Calculated properties

Within DFT (r2SCAN), an O atom (bonded to 4 Ga; to 3 Ga without the defect; 3.19 Å from the defect) at an O vacancy (charge 0; the missing O was bonded to 2 Ga; nearest metals Ga at 1.6 Å, Ga at 1.7 Å, Ga at 2.6 Å, In at 3.3 Å and In at 3.5 Å) in a-InGaO (In:Ga = 1:2) (remark: not checked against measurements; a learned potential made the glass; with the core hole its sign may differ) is found to have an initial-state O 1s binding-energy shift (relative to its element's mean in the defect-free film) of 0.20 eV and an initial-state O 1s binding-energy shift (relative to the same atom without the defect) of 0.05 eV.
the product complex (PC) for the ligand exchange RuHCl(CO)<sub>3</sub>(g) + SiH<sub>4</sub>(g) → RuH<sub>2</sub>(CO)<sub>3</sub>(g) + SiH<sub>3</sub>Cl(g) (singlet spin state) was studied in ωB97M-V//ωB97X-D3(BJ) (remark: not checked against measurements), where its enthalpy at 298 K relative to the separated reactants equals -99.0 kJ/mol.
Within G0W0@ωB97X-D3(BJ)//ωB97X-D3(BJ), gaseous ZrCl3(OMe) (name: trichloro(methoxo)zirconium) (remark: not checked against measurements) is found to have a binding energy of occupied level 7 (counted from the highest, with levels of like energy grouped) of 13.2 eV, a binding energy of occupied level 8 (counted from the highest, with levels of like energy grouped) of 16.5 eV, a binding energy of occupied level 9 (counted from the highest, with levels of like energy grouped) of 16.5 eV, a binding energy of occupied level 10 (counted from the highest, with levels of like energy grouped) of 22.9 eV, a binding energy of occupied level 11 (counted from the highest, with levels of like energy grouped) of 24.4 eV and a binding energy of occupied level 12 (counted from the highest, with levels of like energy grouped) of 31.0 eV.
Within DD-r2SCAN, a silicon substitutional on aluminum adjacent to a titanium substitutional on aluminum in wurtzite AlN (space group P6<sub>3</sub>mc, #186) (lowest-energy configuration for each charge state) (remark: not checked against measurements) is found to have a lowest principal value of the elastic dipole (positive if it expands the crystal) (charge 0) of 0.6 eV, a middle principal value of the elastic dipole (positive if it expands the crystal) (charge 0) of 6.2 eV and a highest principal value of the elastic dipole (positive if it expands the crystal) (charge 0) of 9.6 eV.
Within hybrid DFT (HSE06), a tungsten substitutional on hafnium adjacent to a missing hafnium atom in monoclinic HfO<sub>2</sub> (space group P2<sub>1</sub>/c, #14) (charge -1, spin 1/2, about C1 symmetry, nucleus: O with 3 Hf at 2.05 to 2.15 Å, 2.57 Å from the atom with the most spin) (remark: this charge is never the stable one) is found to have a net p spin on the atom (in its PAW sphere) of 0.056 electrons.
Within optB88-vdW//rev-vdW-DF2, the surface step Rh(acac)3* → Rh(CH<sub>3</sub>C(O)CHC(CH<sub>2</sub>)O)(acac)2* + H* on a slab of Rh(211) carrying 1.1 preadsorbed acetylacetonate per nm² (1.78 nm² cell, acac: acetylacetonate) (remark: the same calculation in rev-vdW-DF2 missed its lab check on clean surfaces' barriers; the barrier may be too high, as the path starts above the reactants' lowest state; any barrier to entering the layer is left out) is found to have an energy of the transition state relative to the gas-phase reactant of -1.91 eV.
Within r2SCAN+rVV10, H-terminated Ge(111) (one H per top Ge) with 21.7 O per nm² adsorbed (1.25 nm² surface cell) (remark: a rebuilt layer, which a real surface needn't reach) is found to have a number of broken back bonds in the cell of 24.
Within PBEsol ΔSCF on r2SCAN+rVV10 geometries, a C atom (in C5HCuF6O2; bonded to H and 2 C) of the adsorbed product of the step O-H* + Cu(hfac)2 → O-Cu(hfac)* + Hhfac on OH-terminated α-cristobalite SiO<sub>2</sub>(101) bearing 4.9 single Si–OH groups per square nanometer (areal coverage of 0.61 per square nanometer) (remark: not checked against measurements; the product may have lower forms) is found to have a core-level C 1s binding-energy shift (relative to C bonded to 4 H in gaseous CH4) of 0.22 eV.
the gas-phase reaction Mo(cyclo[CH2CHCHCHCHCHCH])(CO)2 + Si(OH)(CH3)(OSiH3)2 → MoH(cyclo[CH2CHCHCHCHCHCH])(OSi(CH3)(OSiH3)2)(CO)2 (second reactant: a molecular model of a silanol beside a methyl; surface modeled: a low-k organosilicate) was studied in PW6B95-D3(BJ)//ωB97X-D3(BJ) (remark: not checked against measurements; the path may end in a higher isomer of the product), where its reaction enthalpy at 298 K equals -76.0 kJ/mol.
Within TASK, the O interstitial near the SiO<sub>2</sub>/4H-SiC(11-20) interface (1.4 Å into the 4H-SiC from interface 1, bonded to 2 Si at charge +2, bonded to 3 Si at charge -2) (remark: one site in one model; includes a wider rearrangement of the stack; its rebonding leaves an atom further out short of a bond; the defect moves or rebonds away from this site; the same calculation in HSE06 missed its lab check) is found to have a transition level above valence band of 4H-SiC (+1/0) of 0.58 eV.
Within r2SCAN with semicore states, a Ga atom (bonded to 4 O at 1.82 to 1.90 Å) (the 4th highest in coupling of 4 such) in a-GaZnO (Ga:Zn = 2:1) (quenched structure 7, no defects) (remark: such values missed their lab check; a learned potential made the glass; the sign means little, as η is near 1) is found to have a quadrupole coupling C_Q of ⁷¹Ga of -11.6 MHz.
Within PBE0-D3(BJ)/SMD//B3LYP-D4 with no outer waters and a literature proton hydration energy, the loss of H⁺ and 2 H<sub>2</sub>O from [Bi(C<sub>2</sub>O<sub>4</sub>)(H<sub>2</sub>O)<sub>6</sub>]⁺ in water to give [Bi(C<sub>2</sub>O<sub>4</sub>)(OH)(H<sub>2</sub>O)<sub>3</sub>] (ligand, in any protonation state: oxalate) (remark: the same calculation in ωB97M-V/SMD missed its lab check; the method's mean absolute error on like measurements is 4.1 log units) is found to have a pKa at 25 °C of 0.3.